{"compound": "copper magnesium oxide (CuMg3O4)", "space_group": "Cmmm", "method": "r2SCAN", "a-axis electron effective mass [m_e]": 1.1, "electron m* (∥ c) [m_e]": 2.1, "b-axis electron effective mass [m_e]": 5.4}
{"compound": "RbLaPuBr6", "space_group": "P-31c", "method": "r²SCAN+rVV10", "electron eff. mass (ab plane) [m_e]": 38}
{"compound": "K2ZnPH", "space_group": "P21/m", "method": "r2SCAN", "electron effective mass at 6° from c* [m_e]": 0.61, "effective mass of electrons in the plane perpendicular to that direction [m_e]": 0.55}
{"compound": "rubidium aluminum antimonide (Rb3AlSb2)", "space_group": "Ibam", "method": "r²SCAN+rVV10", "a-axis electron effective mass [m_e]": 0.15, "electron m* (∥ c) [m_e]": 0.21, "b-axis electron effective mass [m_e]": 0.22}
{"compound": "C22H24Cd2N6O14", "space_group": "P-1", "method": "r²SCAN+rVV10", "me* at 17° from [101] [m_e]": 4.7, "me* at 29° from [1−1−1] [m_e]": 12, "electron effective mass me* (15° off the b-axis) [m_e]": 15}
{"compound": "Na3MnSiO4(CO3)", "space_group": "P21/m", "method": "r²SCAN+U", "b-axis electron effective mass [m_e]": 0.57, "electron m* (∥ c) [m_e]": 13}
{"compound": "CsNi(SeO4)2", "space_group": "R-3", "method": "r²SCAN+U", "electron eff. mass (ab plane) [m_e]": 5.8}
{"compound": "BaSrAsH", "space_group": "P63mc", "method": "r²SCAN+rVV10", "electron eff. mass (ab plane) [m_e]": 1.3, "electron m* (∥ c) [m_e]": 4.8}
{"compound": "Bi2FeTiO6", "space_group": "P1", "method": "r²SCAN+U", "me* at 19° from [011] [m_e]": 0.68, "me* at 18° from [01−1] [m_e]": 0.91, "electron effective mass m* along a direction tilted 26° from the reciprocal axis a* [m_e]": 1.9}
{"compound": "MgZnSi2O6", "space_group": "C2/c", "method": "r2SCAN", "electron effective mass at 14° from c* [m_e]": 0.41, "b-axis electron effective mass [m_e]": 0.51, "conduction-band effective mass at 14° from the a axis [m_e]": 0.55}
{"compound": "Bi2InO4F", "space_group": "C2/m", "method": "r2SCAN", "b-axis electron effective mass [m_e]": 0.38, "electron mass 8° off the c-axis [m_e]": 0.44, "electron effective mass m* along a direction tilted 8° from the reciprocal axis a* [m_e]": 1.2}
{"compound": "Gd5As2O10I", "space_group": "C2/m", "method": "r2SCAN", "b-axis electron effective mass [m_e]": 1.6, "electron effective mass at 13° from c* [m_e]": 2.1, "conduction-band effective mass at 13° from the a axis [m_e]": 8.4}
{"compound": "Ca2MgRhO6", "space_group": "P21/c", "method": "r2SCAN", "electron effective mass at 12° from c* [m_e]": 0.69, "b-axis electron effective mass [m_e]": 1.2, "conduction-band effective mass at 12° from the a axis [m_e]": 1.4}
{"compound": "Al3O3N", "space_group": "Pnma", "method": "r2SCAN", "electron m* (∥ c) [m_e]": 0.37, "b-axis electron effective mass [m_e]": 0.38, "a-axis electron effective mass [m_e]": 0.41}
{"compound": "B2F4", "space_group": "P2_1/c", "method": "r²SCAN+rVV10", "electron mass 6° off the c-axis [m_e]": 1.9, "b-axis electron effective mass [m_e]": 2.4, "electron effective mass m* along a direction tilted 6° from the reciprocal axis a* [m_e]": 3.4}
{"compound": "KAlVBr6", "space_group": "P-31c", "method": "r²SCAN+U+rVV10", "electron eff. mass (ab plane) [m_e]": 0.70, "electron m* (∥ c) [m_e]": 0.87}
{"compound": "Cs3NbTe2S2", "space_group": "Fmm2", "method": "r²SCAN+rVV10", "b-axis electron effective mass [m_e]": 0.71, "a-axis electron effective mass [m_e]": 1.4, "electron m* (∥ c) [m_e]": 1.9}
{"compound": "yttrium osmium oxide (Y3OsO7)", "space_group": "C222_1", "method": "r2SCAN", "electron m* (∥ c) [m_e]": 0.70, "b-axis electron effective mass [m_e]": 5.4, "a-axis electron effective mass [m_e]": 15}
{"compound": "barium cerium iron sulfide (BaCe2FeS5)", "space_group": "I4/mcm", "method": "r2SCAN", "electron eff. mass (ab plane) [m_e]": 12, "electron m* (∥ c) [m_e]": 2.2}
{"compound": "PF5", "space_group": "P6_3/mmc", "method": "r²SCAN+rVV10", "electron eff. mass (ab plane) [m_e]": 0.68, "electron m* (∥ c) [m_e]": 0.69}
{"compound": "potassium cobalt platinum sulfide (K2CoPt2S4)", "space_group": "C2/m", "method": "r2SCAN", "electron m* (∥ c) [m_e]": 1.1, "b-axis electron effective mass [m_e]": 20, "electron effective mass perpendicular to the bc plane [m_e]": 21}
{"compound": "bismuth scandium osmium oxide (BiSc2OsO8)", "space_group": "Cmmm", "method": "r2SCAN", "electron m* (∥ c) [m_e]": 0.13, "a-axis electron effective mass [m_e]": 0.72, "b-axis electron effective mass [m_e]": 4.6}
{"compound": "MgOsO4", "space_group": "Cmmm", "method": "r2SCAN", "electron m* (∥ c) [m_e]": 2.8, "a-axis electron effective mass [m_e]": 5.8, "b-axis electron effective mass [m_e]": 11}
{"compound": "C12H12Br2Cl2CuN2", "space_group": "P-1", "method": "r²SCAN+rVV10", "electron mass 2° off the c-axis [m_e]": 44}